First-principles data

Within r²SCAN, the (20-3) surface of BaPbS4 in C2 is found to have a surface energy γ of 0.3 J/m2. a (211)-oriented Hf2 Os4 Si1 Sn1 surface in P4/mmm was studied in r²SCAN (remark: may be polar), where its surface energy γ equals 2.5 J/m2. Within r²SCAN, a (111)-oriented Pt2 Ta1 W1 surface in I-4m2 (remark: perhaps lowered by a distortion) is found to have a surface energy γ of 2.2 J/m2. a (22-1)-oriented Ag1 Mg1 O4 Rb1 Sn1 surface in P21/c was studied in r²SCAN, where its surface energy γ equals 0.7 J/m2. Within r²SCAN, a (102)-oriented Cd2 F4 Pb3 S3 surface in C2 is found to have a surface energy γ of 0.4 J/m2. Within r²SCAN, the (10-11) surface of Ca4YSb3 in P-31m is found to have a surface energy γ of 0.7 J/m2. a (0001)-oriented Cd3 F8 I6 Si2 surface in P-3 was studied in r²SCAN, where its surface energy γ equals 0.0 J/m2. Within r²SCAN+rVV10, a (100)-oriented Ag1 I1 surface in P4/nmm (remark: perhaps lowered by a distortion) is found to have a surface energy γ of 0.3 J/m2.